Simulation summary

Task: estimate the r2SCAN+rVV10 result for tetragonal P42/nmc Hf₀.₅Zr₀.₅O₂ with Sc substituting 6.25% of the cation sites and charge-compensating vacancies on 1.56% of the O sites (in-plane lattice fixed to the polar phase's (001) plane at -3% biaxial strain, most stable orientation of this phase, one Hf₁₅Zr₁₅Sc₂O₆₃ special quasirandom structure).
Answer: Z*(Sc), mean 3.97 e, Z*(Hf), mean 5.29 e, Z*(Zr), mean 5.40 e and Z*(O), mean -2.67 e

Task: estimate the LDA result for wurtzite Al₀.₇₅Sc₀.₂₅N doped with 16.7% Ga on the cation sites ((0001) film, +1% epitaxial strain, one Al₂₈Sc₁₂Ga₈N₄₈ SQS supercell) (remark: the same calculation in r2SCAN+rVV10 missed its lab check).
Answer: electromechanical coupling coefficient k_t² 19.9 %

Q: What does ωB97M-V//ωB97X-D3(BJ) give for the gas-phase dissociative electron attachment e⁻ + SnH2Et → SnHEt⁻ + H (remark: not checked against measurements)?
A: The thermodynamic energy threshold E_thr at 0 K is 1.07 eV.

Task: estimate the rev-vdW-DF2//r2SCAN+rVV10 result for SiH₂Cl₂/hexagonal La₂O₃(0001) (clean) (coverage 0.83 per nm², reacted: split into SiH2Cl (on La and O) and Cl (on La), 1 Si-Cl bond opened) (remark: not checked against measurements; other products may be lower).
Answer: reactive chemisorption energy, gas-phase reference (negative = exothermic) -2.05 eV

Q: What does RPBE//rev-vdW-DF2 give for CH₂CHCH₂* → CH₂CHCH* + H* on Si-terminated CoSi₂(111) with 16.1 Si/nm² preadsorbed (surface cell area 1.12 nm²)?
A: The activation barrier relative to the adsorbed reactant is 1.46 eV and the Ea of the reverse step, with the products adsorbed apart as the reference is 1.35 eV.

Task: estimate the harmonic transition-state theory on optB88-vdW//rev-vdW-DF2 result for BH₃* decomposition to BH₂* and H* on the (111) face of rhodium carrying 1.3 acetylacetonate groups per square nanometer (1.57 nm² cell, acac: acetylacetonate) (remark: the same calculation in rev-vdW-DF2 missed its lab check on clean surfaces' barriers; any barrier to entering the layer is left out).
Answer: log10 of the probability of reaction per impinging gas molecule at 300 °C, provided the layer does not block it 0.0

Task: estimate the PBEsol at r2SCAN's lattice result for a N_P center in GaP (charge 0, Td symmetry, local vibrational mode: the only one, 3-fold degenerate).
Answer: harmonic frequency calculated in the 64-atom host supercell with one k-point 470 cm⁻¹

Q: What does HSE06 give for a Brᵢ center in baddeleyite-type HfO₂ (in the most stable geometry along its diffusion pathway) (remark: a rival form or path lies close; not checked against measurements)?
A: The minimum eigenvalue of the elastic dipole tensor P(q = +1), electron chemical potential at the VBM (positive for a defect that expands the host) is 9.9 eV, the intermediate principal value of the force dipole tensor (elastic dipole, positive for dilation of the crystal) in the +1 charge state, EF at the valence band top is 20.7 eV and the highest principal component of the elastic dipole tensor, P_max (charge state +1, Fermi level at the valence band maximum, positive for expansion of the host) is 38.0 eV.

Task: estimate the optB88-vdW//r2SCAN+rVV10 result for the reaction Ru(EtCp)2 → C14H17Ru* + H* (by C-H scission; Ru(EtCp)2 = bis(ethylcyclopentadienyl)ruthenium) at a full inhibitor layer of aniline (bound by aniline + OH* → C6H6N* + H2O; 3.6 per nm²) on OH-terminated wz-CoO(0001), 5.7 bridge-bonded OH per nm², a model for cobalt's native oxide (1.40 nm² supercell) (remark: not checked against measurements; other bonds change too; this method nearly closes the oxide's gap).
Answer: energy of the adsorbed products relative to the separated reactants 0.09 eV

Task: estimate the HSE06 on r2SCAN+rVV10 geometries result for polar orthorhombic (Pca21) HfO₂ with Mg on 3.12% of the cation sites and compensating vacancies on 1.56% of the O sites (Hf₃₁MgO₆₃ SQS (one configuration), (001) film strained biaxially by +1%, collective polarization reversal with role reversal of polar and spacer layers) (remark: not checked against measurements).
Answer: ΔEsw (switching barrier) 30.8 meV per formula unit

Q: What does r2SCAN+rVV10 with spin–orbit coupling give for Co_Mo with an adjacent S vacancy in freestanding single-layer 2H-MoS₂ (remark: such values missed their lab check)?
A: The trap level Et − Ev (0/+1) is 0.22 eV, the trap depth Ec − Et (0/+1) is 1.51 eV, the Fermi-level position of the +1/0 charge-state transition, with the vacuum level as zero is -5.90 eV, the trap level Et − Ev (−1/0) is 1.23 eV, the trap depth Ec − Et (−1/0) is 0.50 eV and the Fermi-level position of the 0/-1 charge-state transition, with the vacuum level as zero is -4.89 eV.

Q: What does ωB97X-D3(BJ) give for the gas-phase reaction between MoO₂F₂ and atomic H yielding MoO₂F and HF by abstraction?
A: The q_Mo (Hirshfeld, product 1) is 0.95 e, the new H–F bond length in the second product is 0.93 Å and the H–F Mayer bond order in the second product (new bond) is 0.97.